the reactant complex of the gas-phase reaction HfCpCl3 + Si(OCH3)(OSiH3)3 → Hf(OSi(OSiH3)3)Cl3 + cyclo[CH(CH3)CHCHCHCH] (singlet; second reactant: a molecular model of a methoxy group; surface modeled: silica) was studied in ωB97X-D3(BJ), where its r(Hf–C) of the scissile bond equals 2.48 angstrom, its Mayer bond index of the Hf-C bond that the reaction cleaves equals 1.91, its r(C–O) of the scissile bond equals 1.44 angstrom, its Mayer bond index of the C-O bond that the reaction cleaves equals 0.83, its Hf-O bond distance (bond that forms during the reaction) equals 2.34 angstrom and its MBO(Hf–O) for the bond formed during the reaction equals 0.27.
the reactant complex of the gas-phase reaction Hf(CH3)2Cp2 + HOSiH2OSiH2OH → Hf(OSiH2OSiH2OH)(CH3)Cp2 + CH4 (singlet; second reactant: a molecular model of a pair of neighbouring silanols; surface modeled: silica) was studied in ωB97X-D3(BJ), where its r(Hf–C) of the scissile bond equals 2.28 angstrom, its Mayer bond index of the Hf-C bond that the reaction cleaves equals 1.00, its r(H–O) of the scissile bond equals 0.97 angstrom, its Mayer bond index of the H-O bond that the reaction cleaves equals 0.85, its Hf-O bond distance (bond that forms during the reaction) equals 3.95 angstrom and its MBO(Hf–O) for the bond formed during the reaction equals 0.03.
the gas-phase reaction Hf(CH3O)3Cp + Si(OH)(NH2)3 → Hf(OSi(NH2)3)(CH3O)3 + CpH (second reactant: a molecular model of a silanol on nitride; surface modeled: silicon nitride) was studied in ωB97X-D3(BJ), where its reacting Hf-C bond length in reactant 1 equals 2.51 angstrom, its Mayer bond order of the reacting Hf-C bond in the first reactant equals 1.56, its net charge on the Hf atom in reactant 1 by Hirshfeld partitioning equals 0.73 e, its bond distance d(H–O) (reactant 2, reacting bond) equals 0.96 angstrom and its Mayer bond order of the reacting H-O bond in the second reactant equals 0.94.
Within ωB97X-D3(BJ), the gas-phase reaction Hf(CH3)2Cp2 + cyclo[NHSiH2NHSiH2] → Hf(NHSiH2NHSiH2CH3)(CH3)Cp2 (second reactant: a molecular model of a silazane ring of two Si; surface modeled: silicon nitride) is found to have a separation in the product of the hafnium and carbon atoms whose bond was cleaved of 4.99 angstrom, a Mayer bond index for the cleaved Hf-C bond in the product of 0.00, a r(Hf–N) for the bond formed in the product of 2.09 angstrom, a Mayer bond order of the new Hf-N bond in the product of 0.98, a r(Si–C) for the bond formed in the product of 1.87 angstrom and a Mayer bond order of the new Si-C bond in the product of 1.11.
Within ωB97X-D3(BJ), the reactant complex of the gas-phase reaction Hf(CH3)2Cp2 + Si(O)(OSiH3)2 → Hf(OSi(CH3)(OSiH3)2)(CH3)Cp2 (singlet; second reactant: a molecular model of a silanone, which is an Si=O; surface modeled: silica) is found to have a r(Hf–C) of the scissile bond of 2.46 angstrom, a Mayer bond index of the Hf-C bond that the reaction cleaves of 0.63, a Hf-O bond distance (bond that forms during the reaction) of 4.42 angstrom, a MBO(Hf–O) for the bond formed during the reaction of 0.02, a Si-C bond distance (bond that forms during the reaction) of 1.94 angstrom and a MBO(Si–C) for the bond formed during the reaction of 0.83.
Within ωB97X-D3(BJ), the gas-phase reaction HfCp2Cl2 + SiH(OSiH3)3 → Hf(Si(OSiH3)3)CpCl2 + CpH (second reactant: a molecular model of a hydride; surface modeled: silica) is found to have a reacting Hf-C bond length in reactant 1 of 2.48 angstrom, a Mayer bond order of the reacting Hf-C bond in the first reactant of 1.80, a net charge on the Hf atom in reactant 1 by Hirshfeld partitioning of 0.51 e, a bond distance d(H–Si) (reactant 2, reacting bond) of 1.47 angstrom and a Mayer bond order of the reacting H-Si bond in the second reactant of 0.97.
gaseous Hf(CH2SiMe3)Cl3 was studied in PBE0-D3(BJ), where its Hf-C bond length (central atom to ligand) equals 2.142 angstrom, its Hf-Cl bond length (central atom to ligand) equals 2.317 angstrom, its partial charge on the central Hf from IAO population analysis equals 1.29 e and its net atomic charge of the central hafnium atom by Bader partitioning equals 2.38 e.
Within ωB97X-D3(BJ), the gas-phase reaction Hf(CH3O)(MeCp)2(CH3) + Si(OH)(NH2)3 → Hf(OSi(NH2)3)(CH3O)(MeCp)(CH3) + MeCpH (second reactant: a molecular model of a silanol on nitride; surface modeled: silicon nitride; MeCpH: 1-methylcyclopentadiene) is found to have a reacting Hf-C bond length in reactant 1 of 2.50 angstrom, a Mayer bond order of the reacting Hf-C bond in the first reactant of 1.63, a net charge on the Hf atom in reactant 1 by Hirshfeld partitioning of 0.56 e, a bond distance d(H–O) (reactant 2, reacting bond) of 0.96 angstrom and a Mayer bond order of the reacting H-O bond in the second reactant of 0.94.
gaseous HfMe3⁺ (singlet, cation of: trimethylhafnium) was studied in ωB97X-D3(BJ), where its central atom–ligand distance d(Hf–C) equals 2.137 angstrom and its angle between two Hf–C bonds equals 102 deg.
the transition state of the gas-phase reaction Hf(CH3O)(MeCp)2(CH3) + Si(NH2)4 → Hf(CH3O)(MeCp)2(NH2) + Si(CH3)(NH2)3 (singlet path; second reactant: a molecular model of an amino group; surface modeled: silicon nitride) was studied in ωB97X-D3(BJ) (remark: another of the model's groups binds in the highest saddle, which may lie too low), where its breaking hafnium–carbon bond distance equals 2.52 angstrom, its Mayer bond order of the scissile hafnium–carbon bond equals 0.65, its breaking silicon–nitrogen bond distance equals 1.78 angstrom, its Mayer bond order of the scissile silicon–nitrogen bond equals 0.96, its incipient Hf–N bond distance equals 2.35 angstrom and its Mayer bond order of the forming Hf-N bond equals 0.51.
Within ωB97X-D3(BJ), the gas-phase reaction HfCp2Cl2 + cyclo[NHSiH2NHSiH2] → Hf(cyclo[NSiH2NHSiH2])CpCl2 + CpH (second reactant: a molecular model of a silazane ring of two Si; surface modeled: silicon nitride) is found to have a reacting Hf-C bond length in reactant 1 of 2.48 angstrom, a Mayer bond order of the reacting Hf-C bond in the first reactant of 1.80 and a net charge on the Hf atom in reactant 1 by Hirshfeld partitioning of 0.51 e.
Within ωB97X-D3(BJ), the transition state of the gas-phase reaction HfCpCl3 + Si(NH2)(OSiH3)3 → Hf(NH2)Cl3 + Si(OSiH3)3(cyclo[CHCHCHCHCH]) (singlet path; second reactant: a molecular model of an amino group on oxide; surface modeled: silicon oxynitride) (remark: another of the model's groups binds in the highest saddle, which may lie too low) is found to have a breaking hafnium–carbon bond distance of 2.52 angstrom, a Mayer bond order of the scissile hafnium–carbon bond of 0.62, a breaking silicon–nitrogen bond distance of 1.82 angstrom, a Mayer bond order of the scissile silicon–nitrogen bond of 1.01, an incipient Hf–N bond distance of 2.24 angstrom and a Mayer bond order of the forming Hf-N bond of 0.63.
gaseous HfMe2 (name: dimethylhafnium) was studied in ωB97X-D3(BJ), where its central atom–ligand distance d(Hf–C) equals 2.171 angstrom and its angle between two Hf–C bonds equals 127 deg.
Within ωB97X-D3(BJ), the transition state of the gas-phase reaction Hf(CH3)2Cp2 + Si(OH)2(OSiH3)2 → Hf(OSi(OH)(OSiH3)2)(CH3)2Cp + CpH (singlet path; second reactant: a molecular model of a geminal silanol; surface modeled: silica) is found to have a breaking hafnium–carbon bond distance of 2.62 angstrom, a Mayer bond order of the scissile hafnium–carbon bond of 0.70, a breaking hydrogen–oxygen bond distance of 1.25 angstrom, a Mayer bond order of the scissile hydrogen–oxygen bond of 0.34, an incipient Hf–O bond distance of 2.13 angstrom and a Mayer bond order of the forming Hf-O bond of 0.52.
Within ωB97X-D3(BJ), the gas-phase reaction Hf(CH3)2Cp2 + cyclo[OSiH2OSiH2] → Hf(OSiH2OSiH2(cyclo[CHCHCHCHCH]))(CH3)2Cp (second reactant: a molecular model of a siloxane ring of two Si; surface modeled: silica) is found to have a separation in the product of the hafnium and carbon atoms whose bond was cleaved of 4.14 angstrom, a Mayer bond index for the cleaved Hf-C bond in the product of 0.02, a r(Hf–O) for the bond formed in the product of 1.96 angstrom, a Mayer bond order of the new Hf-O bond in the product of 0.94, a r(Si–C) for the bond formed in the product of 1.89 angstrom and a Mayer bond order of the new Si-C bond in the product of 0.91.
Within PBE0-D3(BJ), gaseous Hf(CH2SiMe3)(NMe2)3 is found to have a Hf-C bond length (central atom to ligand) of 2.238 angstrom, a Hf-N bond length (central atom to ligand) of 2.026 angstrom, a partial charge on the central Hf from IAO population analysis of 1.36 e and a net atomic charge of the central hafnium atom by Bader partitioning of 2.39 e.
the transition state of the gas-phase reaction Hf(CH3)2Cp2 + Si(OH)(CH3)(OSiH3)2 → Hf(OSi(CH3)(OSiH3)2)(CH3)2Cp + CpH (singlet path; second reactant: a molecular model of a silanol beside a methyl; surface modeled: a low-k organosilicate) was studied in ωB97X-D3(BJ), where its breaking hafnium–carbon bond distance equals 2.66 angstrom, its Mayer bond order of the scissile hafnium–carbon bond equals 0.62, its breaking hydrogen–oxygen bond distance equals 1.23 angstrom, its Mayer bond order of the scissile hydrogen–oxygen bond equals 0.35, its incipient Hf–O bond distance equals 2.12 angstrom and its Mayer bond order of the forming Hf-O bond equals 0.51.
the gas-phase reaction HfCpCl3 + Si(OH)(NH2)3 → Hf(OSi(NH2)3)Cl3 + CpH (second reactant: a molecular model of a silanol on nitride; surface modeled: silicon nitride) was studied in ωB97X-D3(BJ), where its reacting Hf-C bond length in reactant 1 equals 2.47 angstrom, its Mayer bond order of the reacting Hf-C bond in the first reactant equals 1.82, its net charge on the Hf atom in reactant 1 by Hirshfeld partitioning equals 0.56 e, its bond distance d(H–O) (reactant 2, reacting bond) equals 0.96 angstrom and its Mayer bond order of the reacting H-O bond in the second reactant equals 0.94.
Within ωB97X-D3(BJ), the transition state of the gas-phase reaction HfCpCl3 + Si(OOH)(OSiH3)3 → Hf(OOSi(OSiH3)3)Cl3 + CpH (singlet path; second reactant: a molecular model of a hydroperoxide; surface modeled: silica) (remark: another of the model's groups binds in the highest saddle, which may lie too low) is found to have a breaking hafnium–carbon bond distance of 2.51 angstrom, a Mayer bond order of the scissile hafnium–carbon bond of 0.76, a breaking hydrogen–oxygen bond distance of 1.24 angstrom, a Mayer bond order of the scissile hydrogen–oxygen bond of 0.41, an incipient Hf–O bond distance of 2.17 angstrom and a Mayer bond order of the forming Hf-O bond of 0.50.
Within ωB97X-D3(BJ), the reactant complex of the gas-phase reaction Hf(N(CH3)2)3Cp + Si(OH)(NH2)3 → Hf(OSi(NH2)3)(N(CH3)2)3 + CpH (singlet; second reactant: a molecular model of a silanol on nitride; surface modeled: silicon nitride) is found to have a r(Hf–C) of the scissile bond of 2.50 angstrom, a Mayer bond index of the Hf-C bond that the reaction cleaves of 1.71, a r(H–O) of the scissile bond of 0.98 angstrom, a Mayer bond index of the H-O bond that the reaction cleaves of 0.85, a Hf-O bond distance (bond that forms during the reaction) of 3.43 angstrom and a MBO(Hf–O) for the bond formed during the reaction of 0.13.
Within ωB97X-D3(BJ), the transition state of the gas-phase reaction HfCpCl3 + Si(OCH3)(OSiH3)3 → Hf(CH3O)Cl3 + Si(OSiH3)3(cyclo[CHCHCHCHCH]) (singlet path; second reactant: a molecular model of a methoxy group; surface modeled: silica) (remark: another of the model's groups binds in the highest saddle, which may lie too low) is found to have a breaking hafnium–carbon bond distance of 2.57 angstrom, a Mayer bond order of the scissile hafnium–carbon bond of 0.97, a breaking silicon–oxygen bond distance of 1.75 angstrom, a Mayer bond order of the scissile silicon–oxygen bond of 0.85, an incipient Hf–O bond distance of 2.25 angstrom and a Mayer bond order of the forming Hf-O bond of 0.41.
the transition state of the gas-phase reaction HfCpCl3 + Si(OH)(CH3)(OSiH3)2 → Hf(OSi(CH3)(OSiH3)2)Cl3 + CpH (singlet path; second reactant: a molecular model of a silanol beside a methyl; surface modeled: a low-k organosilicate) was studied in ωB97X-D3(BJ) (remark: another of the model's groups binds in the highest saddle, which may lie too low), where its breaking hafnium–carbon bond distance equals 2.53 angstrom, its Mayer bond order of the scissile hafnium–carbon bond equals 0.75, its breaking hydrogen–oxygen bond distance equals 1.25 angstrom, its Mayer bond order of the scissile hydrogen–oxygen bond equals 0.35, its incipient Hf–O bond distance equals 2.08 angstrom and its Mayer bond order of the forming Hf-O bond equals 0.68.
Within ωB97X-D3(BJ), the reactant complex of the gas-phase reaction HfCp2Cl2 + SiH(OSiH3)3 → Hf(Si(OSiH3)3)CpCl2 + CpH (singlet; second reactant: a molecular model of a hydride; surface modeled: silica) is found to have a r(Hf–C) of the scissile bond of 2.48 angstrom, a Mayer bond index of the Hf-C bond that the reaction cleaves of 1.86, a r(H–Si) of the scissile bond of 1.47 angstrom, a Mayer bond index of the H-Si bond that the reaction cleaves of 0.95, a Hf-Si bond distance (bond that forms during the reaction) of 4.68 angstrom and a MBO(Hf–Si) for the bond formed during the reaction of 0.00.
Within PBE0-D3(BJ), gaseous HfMe4 is found to have a Hf-C bond length (central atom to ligand) of 2.198 angstrom, a partial charge on the central Hf from IAO population analysis of 1.57 e and a net atomic charge of the central hafnium atom by Bader partitioning of 2.31 e.